Computed values

hybrid DFT (HSE06) run on NbNi2 (P63/mmc), (10-10) surface, 12.3 Å film finished: calculated electronic band gap = 0.00 eV
TASK run on PbTe₂(001) slab (#58), 11.8 Å film finished: E_vac − E_VBM = 4.34 eV
DFT (r2SCAN) run on InTi₃N (#65), B substitutional on N, 1 in 6 finished: energy of substitution = 3.01 eV
optB86b-vdW run on WPt4 (I4/m), (110) surface, 13.2 Å film finished: near-Fermi-level density of states (DOS, window half-width ≈ 0.2 eV) = 0.854 states/eV per atom